DFT results

Calculations on the reaction Rh(EtCp)(chd)* + O* → Rh(EtCp)* + cyclo[CH(O)CHCH2CH2CHCH]* on Rh(100) (chd: 1,3-cyclohexadiene) with r²SCAN+rVV10//rev-vdW-DF2 (remark: this method puts whole depositions too far uphill) yield a ΔEr (each adsorbed species calculated separately) of -2.18 eV.

With rev-vdW-DF2, we obtain for SiH3Cl(ads) → SiH2Cl(ads) + H(ads) on Si-terminated CoSi2(111), CO-precovered at 3.6 nm⁻² (simulation cell of 1.12 nm² in the surface plane) (remark: not checked against measurements) a ΔEr (each adsorbed species calculated separately) of -0.43 eV.

Calculations on the surface reaction H2O(ads) + Cl(ads) → HCl(ads) + OH(ads) on Ir(111) bearing 7.8 preadsorbed Cl per nm² (simulation cell of 1.03 nm² in the surface plane) with optB88-vdW//rev-vdW-DF2 (remark: not checked against measurements; the layer rearranges into a higher form than its reference, and a lower one may exist; the search may have missed a lower arrangement of the layer) yield a ΔEr (each adsorbed species calculated separately) of 1.15 eV.

Calculations on the reaction Ta(N(CH3)2)5(NH)* → Ta(HN(CH3)2)(N(CH3)2)4N* on N-terminated ε-TaN(10-11) with rev-vdW-DF2 (remark: this method puts whole depositions too far uphill) yield a ΔEr (each adsorbed species calculated separately) of -0.10 eV.

Calculations on the surface reaction Si2H6(ads) + F(ads) → SiH3SiH2(ads) + HF(ads) on Ru(0001) bearing 11.8 preadsorbed F per nm² (simulation cell of 1.02 nm² in the surface plane) with rev-vdW-DF2 (remark: not checked against measurements; it may split as it lands; an adsorbed state may be short-lived) yield a ΔEr (each adsorbed species calculated separately) of -1.14 eV.

Calculations on the dissociation of adsorbed Al(CH3)3 into adsorbed Al(CH3)2 and CH3 on the Al/Ni-terminated NiAl(110) surface bearing 2.4 acetylacetonate (acac) per nm² (1.64 nm² cell, acac: acetylacetonate) with RPBE//rev-vdW-DF2 (remark: this method puts whole depositions too far uphill) yield a ΔEr (each adsorbed species calculated separately) of -0.68 eV.

Calculations on the reaction HCOOH* → COOH* + H* on Mo(321) precovered with 5.4 I per nm² (1.11 nm² cell) with rev-vdW-DF2 (remark: not checked against measurements; the layer rearranges into a higher form than its reference, and a lower one may exist) yield a ΔEr (each adsorbed species calculated separately) of -0.60 eV.

Calculations on the etch step *NH2 + *NH → *N + NH3(g) (NH3 forming from NH2 and a neighbouring NH; once the site has reacted with 3 HBr) on bare β-Si3N4(0001) (1.50 nm² cell) with rev-vdW-DF2//r²SCAN+rVV10 (remark: not checked against measurements; the initial surface may have a lower form; the surface is metastable, as it has a lower form) yield a net energy change of the reaction ending in isolated products of 1.57 eV and a ΔE to the adsorbed products, before desorption of -0.26 eV.